Computed values

[r2SCAN meta-GGA] F3 H1 Na2 O5 S1 Te1 (P21/c, No. 14): valence-band separation E_v1 − E_v2 = 0.00 eV
[r2SCAN meta-GGA] Ni8Si2As (C2/m): Ni 3d projected DOS at the Fermi level (states/eV per Ni atom) = 0.60, Si 3p projected DOS at the Fermi level (states/eV per Si atom) = 0.28, As 4s projected DOS at the Fermi level (states/eV per As atom) = 0.057, As 4p projected DOS at the Fermi level (states/eV per As atom) = 0.32
[r2SCAN meta-GGA] Hf2 Ni1 Ru1 (P4/mmm, No. 123): ħω_p = 3.44 eV, root mean square (RMS) electron velocity on the Fermi surface = 3.54 ×10⁵ m/s, electrical resistivity times electron MFP = 16.8 ×10⁻¹⁶ Ω m², minimum plasma frequency = 3.10 eV, Drude plasma energy (maximum over directions) = 4.04 eV, resistivity–mean free path product along the best axis = 12.5 ×10⁻¹⁶ Ω m²
[r²SCAN+rVV10] Sb1 Se3 Te1 (P21/m, No. 11): reflectance dip wavelength = 540 nm, R at the reflectance dip = 41 %
[r2SCAN meta-GGA] Co1 Fe4 (R-3m, No. 166): absorption cross section per unit volume of a small sphere in water from 400 to 700 nm = 15 μm²/μm³, absorption cross section per unit volume of a small sphere in water from 700 to 1350 nm = 5.4 μm²/μm³
[r2SCAN meta-GGA] As1 Au5 Ca6 (Immm, No. 71): total DOS at the Fermi energy calculated with SOC = 0.43 per eV per atom
[r2SCAN meta-GGA] Ir1 Mg3 Y3 Zn2 (P-62m, No. 189): reflectance (λ = 450 nm) = 42 %, reflectance (λ = 550 nm) = 59 %, reflectance (λ = 633 nm) = 58 %, reflectance (λ = 650 nm) = 59 %
[r²SCAN+rVV10 shifted to the HSE06 gap] La3 N1 Se3 (Pnma, No. 62): n(0) = 2.64, ε_inf = 6.97, index of refraction n for 589 nm light = 2.89, Δn(λ → ∞) = 0.017, birefringence (λ = 589 nm) = 0.051, photon energy at which the direct absorption coefficient reaches 1 μm⁻¹ = 2.43 eV